First-principles data

r2SCAN ΔSCF on r2SCAN+rVV10 geometries gives a Nb atom (bonded to 5 O, and to O of the surface) of intact adsorbed Nb(OEt)5 on hydroxyl-terminated α-Al2O3(0001) at a bridging OH coverage of 15.3 nm⁻² (coverage 0.73 per nm²) (remark: its lab check passed, but had no case like this; its calibration, in a metal, may not carry over; less sure, as electrons probably drifted into a level that the hole pulls down; less sure for a transition metal in a compound) a core-level Nb 3d5/2 binding energy (from the vacuum level of the adsorbate-free surface, calibrated to one measured line) of 211.44 eV.